Calculated properties

## reactant complex (RC) for the abstraction TiI4(g) + GeH3(g) → TiI3(g) + GeH3I(g), doublet
ωB97X-D3(BJ) results
d(Ti–I) for the bond broken by the reaction: 2.49 Å
MBO of the Ti–I bond that breaks in the reaction: 1.31
separation of the germanium and iodine atoms between which the reaction forms a bond: 3.85 Å
Ge-I MBO (bond formed on reaction): 0.04

## product complex (PC) for the ligand exchange Ti(CH3)2I2(g) + Al(CH3)3(g) → Ti(CH3)3I(g) + Al(CH3)2I(g), singlet
ωB97X-D3(BJ) results
d(Ti–I) for the bond broken by the reaction: 2.86 Å
MBO of the Ti–I bond that breaks in the reaction: 0.55
d(Al–C) for the bond broken by the reaction: 4.44 Å
MBO of the Al–C bond that breaks in the reaction: 0.00
separation of the titanium and carbon atoms between which the reaction forms a bond: 2.03 Å
Ti-C MBO (bond formed on reaction): 1.19